Ni3Ti (P21/m)
functional: r2SCAN meta-GGA
density: 8.093 g/cm³
mean distance to the nearest neighbour: 2.487 Å
lattice constant a: 4.436 Å
lattice constant b: 5.050 Å
lattice constant c: 8.349 Å
β of the conventional cell: 100.6 °

Ge2Pd3RuSi2 (P4mm)
functional: GGA-PBEsol
density: 8.967 g/cm³
mean distance to the nearest neighbour: 2.481 Å
lattice constant a: 3.343 Å
lattice constant c: 10.30 Å
mean distance from the Ru site to its 10 nearest neighbours: 2.689 Å

AlLa8TlZn6 (Fmm2)
functional: GGA-PBEsol
density: 6.679 g/cm³
mean distance to the nearest neighbour: 2.799 Å
lattice constant a: 8.751 Å
lattice constant b: 9.389 Å
lattice constant c: 21.00 Å
mean distance from the Zn site to its 2 nearest neighbours: 2.552 Å

double perovskite Ba2MoO6Zn
functional: HSE06 hybrid DFT
density: 6.643 g/cm³
mean distance to the nearest neighbour: 2.125 Å
lattice constant a: 8.103 Å
mean distance from the Zn site to its 6 nearest neighbours: 2.140 Å
observed: a = 8.103 Å

Ga4SnTe7 (Pc)
functional: r2SCAN meta-GGA
density: 5.177 g/cm³
mean distance to the nearest neighbour: 2.647 Å
lattice constant a: 8.272 Å
lattice constant b: 7.323 Å
lattice constant c: 14.29 Å
β of the conventional cell: 106.9 °

Cd2NiC10N4O8H14Cl4 (P-1)
functional: HSE06 hybrid DFT
density: 2.248 g/cm³
mean distance to the nearest neighbour: 1.311 Å
lattice constant a: 6.651 Å
lattice constant b: 8.248 Å
lattice constant c: 10.60 Å
mean distance from the Ni site to its 4 nearest neighbours: 2.062 Å

Co2Mo (I41/amd)
functional: GGA-PBEsol
density: 10.20 g/cm³
mean distance to the nearest neighbour: 2.497 Å
lattice constant a: 3.581 Å
lattice constant c: 21.71 Å
mean distance from the Mo site to its 12 nearest neighbours: 2.555 Å

Ni4S4V (I-42m)
functional: r2SCAN meta-GGA
density: 5.073 g/cm³
mean distance to the nearest neighbour: 2.198 Å
lattice constant a: 5.161 Å
lattice constant c: 10.17 Å
mean distance from the V site to its 10 nearest neighbours: 2.445 Å